HSE06 gives TcMnO3 (R32) a largest atomic magnetic moment of 4.13 μB and a μ_0M_s of 0.00 T.

r2SCAN gives Y2MnPd3Si4 (P-4m2) a largest atomic magnetic moment of 3.55 μB, a μ_0M_s of 0.00 T, an absolute value of the spin polarization at EF of 0.0 % and an energetic preference for ferromagnetism over the lowest-lying alternative ordering of -51 meV per magnetic atom.

r2SCAN+U+rVV10 predicts that Mn12F23 (P1) has a largest atomic magnetic moment of 4.27 μB, a μ_0M_s of 0.00 T and an energetic preference for ferromagnetism over the lowest-lying alternative ordering of -12 meV per magnetic atom.

PBE gives MoVC2 (P6_3/mmc) a largest atomic magnetic moment of 0.41 μB, a μ_0M_s of 0.00 T, an absolute value of the spin polarization at EF of 0.0 % and an energetic preference for ferromagnetism over the lowest-lying alternative ordering of -9 meV per magnetic atom.